Task: estimate the r2SCAN result for cleavage through a sheet of Cr on Co sites in the (111) plane of CoSi2 (Fm-3m) (fluorite-type structure, 2.05 Cr per nm² or 1 per 4 primitive cells of the plane, neutral cell, cut between atomic planes 1.53 Å apart, with Si outermost on both sides, with Cr in the crystal before cleaving).
Answer: Bader charge on Cr 0.15 e, nearest Cr–Si separation 2.393 Å, local magnetic moment on Cr 1.83 μB and elongation along the sheet normal 0.07 Å

Q: What does r2SCAN give for chromium diffusion via vacancies in Ni2Al3 (#164) (substitutional on the Ni site, paired with V_Ni)?
A: The chromium Bader net charge in the minimum-energy state is -0.08 e, the magnetic moment of Cr in the lowest-energy state is 2.64 μB, the defect-induced volume change upon relaxation, lowest-energy state is 1.1 Å^3, the minimum Cr-Al distance in the ground state is 2.54 Å and the minimum Cr-Ni distance in the ground state is 2.79 Å.